Simulation summary

Calculations on tantalum niobium nitride (TaNbN) in P3m1 with MACE-MPA-0 (machine-learned potential) yield a bulk modulus B$_0$ of 268 GPa.
Calculations on the (110) surface plane of barium sulfide (Ba$_2$S$_3$) in I4$_1$md (film thickness 4.2 Å) with HSE06 yield an ionisation energy of 4.8 eV.